{"formula": "GeO2 on (001) germanium", "case": "Ge atom (bonded to 3 Ge at 2.46 to 2.52 Å; 0.0 Å from the defect's centre; 0.6 Å into the Ge from the interface) at a Ge dangling bond (backed by three Ge) (charge -1; 0.6 Å into the Ge from the interface) in a stack", "xc": "hybrid DFT (HSE06)", "remark": "one small model of the interface", "ground-state IAO charge of Ge [e]": -0.11}